Calculated properties

formula, space group, system, theory, remark, interaction energy of the pair (negative for attraction) [eV]
Cu4Al7NiO16, C2221, middle pair, optPBE-vdW, doubtful: it includes the strain energy of another functional's geometry, 0.119
Bi₆S₁₁I, #12, dopants close together, MS-PBEl, doubtful: it includes the strain energy of another functional's geometry, -1.980
TaIr8Al27, R3m, far pair, HSEsol, doubtful: it includes the strain energy of another functional's geometry, 0.634
Si₁₀C₉Br, #8, distant dopant pair, SCAN, doubtful: it includes the strain energy of another functional's geometry, -0.460
Rb₆In₅GeAs₆, #1, distant dopant pair, HSE06, doubtful: it includes the strain energy of another functional's geometry, -0.142
Ca₂Sc₂AlZn₇, #6, distant dopant pair, PBEsol, doubtful, 0.024
In₈PCAs₆, #1, dopants close together, HSE06, doubtful: it includes the strain energy of another functional's geometry, -0.008
Ga₄Al₄ON₇, #160, middle dopant pair, SCAN+rVV10, doubtful: it includes the strain energy of another functional's geometry, 0.340
Sc₄InGaON₅, #1, dopants close together, PBEsol, -, 0.436
Y₈SbB₁₈, #15, distant dopant pair, r2SCAN+SOC, doubtful: it includes the strain energy of another functional's geometry, 0.262
Ag4Cu2Al7In, Pm, close pair, SOGGA11, doubtful: it includes the strain energy of another functional's geometry, -0.100
Nb₉Pd₂₅Au₂, #71, middle dopant pair, HSE06, doubtful: it includes the strain energy of another functional's geometry, -0.005
Mg2Cu4Si2S2SbTe5, P1, far pair, PBEsol, -, -0.018
CdAg₅Al₁₀, #8, dopants close together, HSE06, doubtful: it includes the strain energy of another functional's geometry, -0.214
Al₁₁RhO₁₈, #8, dopants close together, r²SCAN, -, 0.106
TaTi₉Rh₆, #65, dopants close together, r²SCAN, doubtful, 0.016